rhombohedral Al$_{2}$NP (11$\bar{2}$0) (R3m, No. 160), 8.6 Å thin film | PW91 | EA: 4.14 eV
rhombohedral Al$_{2}$AsSb (11$\bar{2}$0) (R3m, No. 160), 6.3 Å thin film | HSE06 | EA: 4.82 eV
MgSn3O4 (Amm2), sheet, 2 layers | PBE+D3(BJ) (remark: doubtful) | EA: 3.51 eV
CdZnS2 (P3m1), (11-20) surface, 5.9 Å film | PBE+D4 | EA: 3.75 eV
orthorhombic Si$_{2}$CGe (110) (Pmc2$_{1}$, No. 26), 9.0 Å thin film | PBE+D3 | EA: 4.21 eV
zinc-blende magnesium monoxide (110), 6.5 Å thin film | AM05 | EA: 2.36 eV [lab value: MgO (Fm-3m): electron affinity 0.85 eV]
monoclinic Bi$_{4}$SeTe$_{5}$ (P2/m, No. 10), two-dimensional crystal, 1 layer thick | PBE+D3 | EA: 4.31 eV
rhombohedral Mg$_{2}$CdZnO$_{4}$ (11$\bar{2}$0) (R3m, No. 160), 4.7 Å thin film | HSE06 | EA: 3.75 eV